Simulation summary

According to r2SCAN, the (100) surface of β1-ZnNi [P4/mmm] (outermost layer Ni, subsurface Zn) has a work function of 4.30 eV.
At the r2SCAN level, the (010) surface of Y2Ni2Au [Cmmm] (ending in Au over Y) shows a work function of 4.47 eV.